RPBE on r²SCAN geometries predicts that zinc impurity atoms dissolved in orthorhombic dimolybdenum carbide (Mo2C) (Pbcn, #60) (chemical-potential range limited by precipitation of the pure elements or by vacancies forming spontaneously, without other compounds as competing phases) (remark: the same calculation in r2SCAN missed its lab check) has a Mo-rich equilibrium activation enthalpy of diffusion via V_Mo, with its most stable site as the zero of energy of 4.99 eV and a Q (V_Mo mechanism, equilibrium, C-rich, from the most stable site) of 4.71 eV.
RPBE on r²SCAN geometries gives iron impurity atoms dissolved in hexagonal molybdenum monocarbide (MoC) (P-6m2, #187) (chemical-potential range limited by precipitation of the pure elements or by vacancies forming spontaneously, without other compounds as competing phases) (remark: the same calculation in r2SCAN missed its lab check) a Mo-rich equilibrium activation enthalpy of diffusion via V_Mo, with its most stable site as the zero of energy of 8.37 eV and a Q (V_Mo mechanism, equilibrium, C-rich, from the most stable site) of 8.01 eV.
DFT (r2SCAN) predicts that dissolved Rh in MoN (Pnma) (rich limits set by the pure elements or spontaneous vacancies, ignoring other compounds) (remark: this method missed its lab check; the perfect host can distort, which makes this less sure; this route is in doubt) has a Mo-rich equilibrium activation enthalpy of diffusion via V_Mo, with its most stable site as the zero of energy of 3.19 eV and a Q (V_Mo mechanism, equilibrium, N-rich, from the most stable site) of 2.16 eV.